When the band of the torsion of CH3 bonded to N (mixed with the rock of CH3 bonded to N; one mode per cell) at the reacting site before the step O-H* + O-Hf(C5H5)(NMe2)2* → (O)2Hf(C5H5)(NMe2)* + HNMe2 (earlier: HfCp(NMe2)3 binds at O-H and loses NMe2 as HNMe2) on amorphous SiO2 with 4.1 OH per nm² (1.5 nm² cell) is calculated with PBEsol (remark: such values missed their lab check in r2SCAN+rVV10; one small patch, and a learned potential made the glass), the harmonic frequency is 315 cm⁻¹.
When the band of the bend of SiH bonded to three Si (4 modes per cell) at the reacting site before the step H* + H* → H2(g) (at two bonded surface atoms (Si-H and Si-H)) on H-terminated Si(110) (1.3 nm² supercell) is calculated with PBEsol, the harmonic freq. (intensity-weighted avg.) is 595 cm⁻¹.